Computed values

| Formula | Symmetry | Case | Theory | Remark | Result |
|---|---|---|---|---|---|
| Pb₁₅ZnZr₁₆O₄₈ | #44 | - | HSE06 | - | average volume per atom 14 Å³/atom |
| Mg2CdS3 | Fdd2 | neutral S vacancy | r2SCAN | - | change in total supercell magnetisation on introducing a vacancy 0.00 Bohr magnetons |
| ordered Hf₁.₅Zr₀.₅N | #6 | (101̄) face | the study of adsorption in HSE06+D4 (starting from r²SCAN's structures) | on one of two sides that nearly tie | energy change on hydrogen adsorption using the HSE06 hybrid functional with Grimme's D4 dispersion -1.33 eV |
| Cu₂CdSnSeS₃ | #8 | interstitial O atom | r²SCAN, against HSE06's band edges | - | acceptor level position above E_v 0.64 eV; min(E_T − E_V, E_C − E_T) for the deepest defect level 0.33 eV |